{"compound": "orthorhombic ErFeIr", "space_group": "Imma, orthorhombic", "system": "neutral Fe-site vacancy, iron chemical potential at its upper limit", "method": "r2SCAN", "defect formation energy [eV]": 1.96}
{"compound": "MnP-type PdSi", "space_group": "Pnma", "system": "dilute Ag solute", "method": "r2SCAN", "solution energy of Ag on the Si site [eV]": 0.57, "solution energy of Ag on the Si site at saturation [eV]": 0.57, "ΔV per Ag-for-Si substitution [Å³]": 3.8, "Ag_Si–vacancy binding energy [eV]": -0.27}
{"compound": "tetragonal MgBeSn2As4", "space_group": "I-4, tetragonal", "method": "r2SCAN", "magnetic moment per atom [μB per atom]": 0.00}
{"compound": "(111) tetragonal YPd5P surface", "space_group": "P4/mmm, tetragonal", "method": "r2SCAN", "surface energy σ [J/m²]": 1.46}
{"compound": "monoclinic Ni5(TeO3)4Cl2", "space_group": "C2/c, monoclinic", "method": "r2SCAN+U+rVV10", "magnetic moment per atom [μB per atom]": 0.00}
{"compound": "tetragonal Zr3Pb", "space_group": "I-4, tetragonal", "method": "r2SCAN", "cell volume per atom [Å^3/atom]": 24.1}
{"compound": "monoclinic HfPdGe", "space_group": "P2_1/m, monoclinic", "method": "RPBE", "ΔE_CO* (RPBE) [eV]": -1.633}
{"compound": "Pt6ZnIn", "space_group": "P4/mmm", "system": "(112) surface", "method": "r2SCAN", "surface energy σ [J/m²]": 1.49}